Computed values

HSE06-D3(BJ)//r2SCAN+rVV10 run on hydroxylated α-cristobalite SiO2(101) with 4.9 single silanols per nm², reaction O-Mo(NtBu)2(NMe2)* + NH3 → O-Mo(NtBu)2(NH2)* + HNMe2 (co-reactant's ligand exchange; following O-H* + Mo(NtBu)2(NMe2)2 → O-Mo(NtBu)2(NMe2)* + HNMe2; the grafted Mo is bonded to one O of the surface), A = 1.63 nm² per surface cell (remark: r2SCAN+rVV10 missed its lab check on barriers; a higher saddle may lie on the way; a lower path may exist) finished: activation energy with respect to the adsorbed reactant = 1.22 eV, apparent activation energy (TS relative to the separated reactants) = 0.55 eV, activation energy of the reverse reaction starting from the adsorbed products = 0.74 eV
B3LYP-D4/C-PCM with no outer waters run on neutral complex [Co(C2H3O2)(OH)(H2O)4] in water, octahedral, quartet, ligand bound by 1 carboxyl O; ligand, in any protonation state: acetate finished: r(O–H) for the most positive H = 0.971 angstrom, ZPE = 418.9 kJ mol⁻¹, number of atoms coordinated to Co = 6
hybrid DFT (HSE06) run on rutile SnO2 (space group P42/mnm), F on O's site next to a vacancy of Sn, in its lowest form at each charge (remark: the supercell may bias an open shell's anisotropy; not checked against measurements) finished: change in defect formation energy at -1.5% volumetric strain under hydrostatic deformation, charge state -2, Fermi level at the VBM = 139 meV, change in defect formation energy at +1.5% volumetric strain under hydrostatic deformation, charge state -2, Fermi level at the VBM = -168 meV, formation energy at -2% (001) biaxial strain relative to the unstrained crystal, charge state -2, Fermi level at the valence band maximum = 319 meV, formation energy at +2% (001) biaxial strain relative to the unstrained crystal, charge state -2, Fermi level at the valence band maximum = -436 meV, change in defect formation energy at -1% strain under uniaxial stress along [100] for charge state -2, most favorable orientation, Fermi level at the VBM = 30 meV, change in defect formation energy at +1% strain under uniaxial stress along [100] for charge state -2, most favorable orientation, Fermi level at the VBM = -49 meV
hybrid DFT (HSE06) run on polar orthorhombic hafnium oxide (space group No. 29), ruthenium interstitial defect (Ru_i) (remark: a lower state may be missing; the carriers may be the host's own; a charge may not be stable; this method missed its lab check) finished: highest stable charge q = 5 e
transition-state theory with Eckart tunneling on r2SCAN-D4//ωB97X-D3(BJ) run on the gas-phase abstraction Nb((CH3)3CN)(N(CH3)2)3 + H → Nb(CH3C(CH2)(CH3)N)(N(CH3)2)3 + H2 (remark: not checked against measurements) finished: log10(k∞/cm³ molecule⁻¹ s⁻¹) at 100 °C = -11.5, log10(k∞/cm³ molecule⁻¹ s⁻¹) at 200 °C = -11.3, log10(k∞/cm³ molecule⁻¹ s⁻¹) at 300 °C = -11.1, log10(k∞/cm³ molecule⁻¹ s⁻¹) at 400 °C = -10.9
B2GP-PLYP-D3(BJ)//ωB97X-D3(BJ) run on the gas-phase dissociative electron attachment e⁻ + GaMePh → GaPh + CH3⁻ (remark: not checked against measurements) finished: thermochemical reaction threshold ΔE(0 K) = 1.41 eV
HSE06 ΔSCF on r2SCAN geometries run on amorphous In-Zn-O with In:Zn = 5:1, O atom (neighbours In at 2.14 Å (which has 6 O), In at 2.21 Å (5 O), In at 2.27 Å (5 O), In at 2.36 Å (5 O); 1.92 Å from the defect) at an O vacancy (charge +2; the missing O was bonded to 2 In and 1 Zn; nearest metals In at 1.9 Å, Zn at 2.0 Å, In at 2.2 Å, In at 3.0 Å and In at 3.2 Å) (remark: not checked against measurements; a learned potential made the glass; the structure isn't a minimum in HSE06; without the cell's charged background, about 0.2 eV higher per unit of positive charge) finished: oxygen 1s core-level binding energy minus its mean value in the film without defects = 0.40 eV
r2SCAN-D4//ωB97X-D3(BJ) run on dissociative electron attachment to gas-phase BiBr producing Bi⁻ and Br (remark: not checked against measurements) finished: thermochemical reaction threshold ΔE(0 K) = 1.63 eV
r2SCAN+rVV10//rev-vdW-DF2 run on overall reaction TaBr5(g) + (9/2) SiH3CH3(g) = TaSi2(s) + (5/2) SiBr2(g) + (27/4) H2(g) + (9/2) CH3(g) (remark: this method missed its lab check, putting depositions too far uphill) finished: electronic energy change of the reaction, ΔE = 11.87 eV, thermodynamic driving force as ΔG of reaction at 200 °C, each gas at 1 bar = 5.89 eV, thermodynamic driving force as ΔG of reaction at 300 °C, each gas at 1 bar = 4.82 eV, thermodynamic driving force as ΔG of reaction at 400 °C, each gas at 1 bar = 3.73 eV
hybrid DFT (HSE06) run on HfZrO4 (space group P-1), interstitial Al, an ordered alloy (remark: this charge state isn't settled) finished: nearest-neighbour Al–O distance, charge state +3 = 1.78 angstrom, nearest-neighbour Al–O distance, charge state +1 = 1.77 angstrom
r2SCAN+rVV10 run on one Ag atom on free-standing monolayer 1H-WS2 with a vacancy of one W and three of its S neighbours (cut from the upper face), at the transition state for passing through finished: vertical displacement from the sheet midplane, upward positive = -1.25 angstrom, electrons lost by Ag according to Bader charge analysis = 0.21 e, Hirshfeld moment on Ag = 0.05 μ_B, net magnetic moment (spin) = 1 μ_B, minimum Ag–S separation = 2.44 angstrom, minimum Ag–W separation = 2.75 angstrom
ωB97M-V//ωB97X-D3(BJ) run on gaseous ZnBrI, name: bromoiodozinc finished: ΔE for cation relaxation from the neutral equilibrium structure = -0.11 eV, anion relaxation energy (E_relaxed − E_neutral geometry) = -0.92 eV
DFT (r2SCAN) run on 180° (11-20) wall in R3c-structured LiTaO3, Y-oriented 180° wall, strained biaxially by -3% normal to the polar axis (remark: not checked against measurements) finished: σDW = 98 mJ/m², barrier to domain-wall propagation by one step, whole wall moving together = 48.3 mJ/m², polarisation change across the domain wall = 137.3 μC cm⁻²
DFT (r2SCAN) run on amorphous InGaZnO4 of low density (4.75 g/cm³), O atom (bonded to 2 In and 1 Ga; 3.99 Å from the defect) at an O vacancy holding two H (charge +2; as one H on metal and a hydroxyl; the missing O was bonded to 1 Ga and 2 Zn; nearest metals Ga at 1.8 Å, Zn at 2.5 Å, Zn at 2.8 Å, In at 3.1 Å and Ga at 3.7 Å) (remark: such values missed their lab check; a learned potential made the glass) finished: C_Q(¹⁷O) = 4.49 MHz, electric-field-gradient (EFG) asymmetry η = 0.72
DFT (LDA) run on Sr-doped m-ZrO2 (P21/c), 6.25 cat% Sr, with 3.12% compensating O vacancies, no applied stress, one SQS realization with cell contents Zr30Sr2O62 finished: orientationally averaged static dielectric constant, clamped cell = 19.7, smallest principal static relative permittivity, strain-clamped = 16.7, intermediate principal component of the static permittivity tensor (clamped) = 20.3, highest principal static relative permittivity at constant strain = 22.1
TASK on r2SCAN geometries run on bulk SiGe (F-43m) in which In substitutes for 6.25% of the Ge (N_In = 1.5×10²¹ cm⁻³), chemically ordered alloy, periodic neutral impurities, r2SCAN lattice of the undoped host, spin-orbit coupling neglected (remark: the same calculation in HSE06 missed its lab check) finished: calculated hole-induced band gap change in the pristine host (jellium model, equal carrier density) = 0.035 eV, optical effective mass of the undoped host with the same number of holes in a jellium background = 0.322 m0, unscreened Drude plasma frequency of the pure host with equivalent jellium-compensated hole doping = 2.50 eV
hybrid DFT (HSE06) run on β-Si3N4 (space group P63/m), interstitial H next to interstitial O, in its lowest form at each charge (remark: not checked against measurements) finished: lowest eigenvalue of the elastic dipole tensor in charge state +1, with the Fermi level at the VBM (positive for lattice expansion) = 3.4 eV, middle principal elastic dipole moment at charge +1, Fermi level at VBM (sign convention: positive expands the crystal) = 3.6 eV, P1 in the +1 charge state for EF = Ev (elastic dipole principal values ordered P1 ≥ P2 ≥ P3, positive for dilatation of the crystal) = 8.9 eV
LAK on r2SCAN geometries run on amorphous mixed oxide of indium, gallium and zinc in the atomic proportions 1:1:2, H atom (neighbours Zn at 1.70 Å (which has 4 O), Ga at 1.96 Å (4 O); nearest O at 2.15 and 2.32 Å) at interstitial H (charge 0; as H on metal; nearest metals Zn at 1.7 Å, Ga at 2.0 Å, Zn at 2.3 Å, Ga at 2.5 Å and Ga at 3.4 Å) (remark: a learned potential made the glass; the structure isn't a minimum in HSE06; this form is never the stable one in HSE06) finished: ¹H a_iso = 756 MHz, A_min(¹H) (hyperfine principal value of smallest magnitude) = 753 MHz, principal value of A(¹H) with the second-largest magnitude = 756 MHz, largest-magnitude eigenvalue of the ¹H hyperfine matrix = 760 MHz
HSE06 on r2SCAN geometries run on amorphous In-Ga-O with In:Ga = 1:5, Ga atom (bonded to 4 O; to 5 O without the defect; 3.27 Å from the defect) at an O vacancy (charge +2; the missing O was bonded to 1 In and 3 Ga; nearest metals In at 2.0 Å, Ga at 2.2 Å, Ga at 2.4 Å, Ga at 2.8 Å and Ga at 3.3 Å) (remark: such values missed their lab check; a learned potential made the glass; includes a lasting rearrangement of the glass) finished: ⁷¹Ga NMR quadrupolar coupling parameter C_Q = -22.2 MHz
rev-vdW-DF2 run on one Li atom on free-standing monolayer 1H-NbS2 with two S vacancies, one in each face and as close as they can be (remark: the same calculation in r2SCAN+rVV10 missed its lab check) finished: ΔETS for atom permeation, referenced to the gas-phase atom = -0.76 eV, energy at the through-sheet saddle point with respect to bulk lithium = 0.80 eV, transition-state energy for passing through the sheet, relative to an adatom on the pristine sheet = 2.99 eV
hybrid DFT (HSE06) run on MgO (space group Fm-3m), As on O's site, with the pure elements as reservoirs (remark: not checked against measurements) finished: energy of defect formation with the Fermi level at the gap centre = 11.23 eV, energetically most favorable charge state, Fermi level halfway between VBM and CBM = 0.00 e, formation energy in the +4 charge state with the Fermi level at the valence band maximum = 4.10 eV, formation energy in the +3 charge state with the Fermi level at the valence band maximum = 5.06 eV, formation energy in the +1 charge state with the Fermi level at the valence band maximum = 8.79 eV, formation energy in the 0 charge state with the Fermi level at the valence band maximum = 11.23 eV
rev-vdW-DF2 run on reaction Sc(MeCp)* → Sc* + (MeCp)* on Al/Sc-terminated Al3Sc(111) (remark: this method puts whole depositions too far uphill) finished: reaction energy at infinite separation of the adsorbed species = 1.30 eV
PBE0-D3(BJ) run on gas-phase reaction RuCpMe(CO)2 → RuCpMe(CO) + CO finished: reactant Ru-C distance to the leaving group = 1.852 angstrom, total Wiberg-Mayer bond order to the leaving ligand = 1.09, relaxed force constant of the cleaved bond, before cleavage = 349 N/m, atoms-in-molecules (AIM) charge on the leaving ligand in the reactant = -0.18 e, De (frozen fragment geometries) = 269 kJ mol⁻¹
PBEsol on r2SCAN+rVV10 geometries run on free-standing HfO2 slab (parent phase: polar orthorhombic Pca21, orientation: (001), cation layers: 6), polar c direction, each 52 Å² 1×2 cell carrying 2 OH⁻ on its positive polar surface and as many H⁺ on its negative one, with 1 Si in place of Hf in the outermost cation plane on the positive side (remark: the same calculation in r2SCAN+rVV10 missed its lab check) finished: segregation energy E_seg with respect to the middle of the film (negative values favor segregation) = -1.336 eV per Si